Calculated properties

Crystal, Symmetry, System, Theory, Remark, Result
A15 SnTa3, -, "Sn_Ta–Ta_Sn double antisite, charge: 0", r²SCAN, -, defect formation energy E_form of a closely spaced antisite pair 0.48 eV
quartz (SiO2), P3_221, nearest-neighbor S_O–Ga_Si pair, HSE, shallow levels aren't counted, lower limit of the stable charge-state range -1 e
I-Cu2WS4, I-42m, "Cu vacancy, in the growth that favours it most", r2SCAN+rVV10 with HSE06 band edges, -, formation energy (EF = Eg/2) 0.65 eV
ReGd2O5, P4/n, "neutral v_O defect, 2a position, fractional coordinates 0.25, 0.75, 0, oxygen-rich environment", r²SCAN, -, formation energy 4.87 eV
BaSbF5, Pbcm, -, r²SCAN, -, computed bandgap energy 5.28 eV
m-HfO2, -, nearest-neighbor Y_Hf–Ti_Hf pair, r²SCAN, -, "relative energy of the most stable configuration found at 4.54 Å separation (q = -1, closest pair set to zero) 0.15 eV"
Zn2MoO7Te, P2_1, -, r²SCAN, -, computed minimum direct band gap with spin-orbit coupling 3.84 eV
ZnB9N, R-3m, "(0001) surface, ending in Zn over 3 B", r²SCAN, -, specific surface energy 2.47 J m-2
Zn2HgSe3, Cc, "N_Se defect, 4a site at (0.14, 0.26, 0.87)", r2SCAN+rVV10 with HSE06 band edges, -, acceptor ionization energy (0/−) 0.04 eV; E_CBM - E(0/−) 1.40 eV
Sc0.7In1.3Si2O7, C2/m, random solid solution, r²SCAN, -, average volume per atom 11.8 Å^3/atom
GaCu2Ba, R-3m, "(0001) surface plane, outermost layer a half-occupied layer of Ba, subsurface Cu", r²SCAN, -, specific surface energy 0.76 J m-2
HfCa2O4, Pbam, Li_Ca defect, DD-RSH-CAM, -, E(+/0) - E_VBM 1.67 eV; donor ionization energy (+/0) 5.32 eV; acceptor ionization energy (0/−) 1.93 eV; E_CBM - E(0/−) 5.07 eV
monoclinic Ga2O3, -, nearest-neighbor F_O–Cl_O pair, HSE, -, μ_spin(q = +2) 0 Bohr magnetons
Rb5GeP3, Pnma, "(100) surface plane, outermost layer Rb, subsurface Rb and P, from the bulk band edges", r2SCAN+rVV10, -, electron affinity 1.48 eV
rocksalt ScS, Fm-3m, "neutral v_Sc defect, under scandium-rich conditions", r²SCAN, -, unrelaxed defect formation energy 1.14 eV; change in net magnetic moment 0.0 Bohr magnetons
In2Ag2TeSe3, C2, "(110) surface plane, outermost layer Ag, subsurface Se, from the bulk band edges", HSE, -, electron affinity 4.71 eV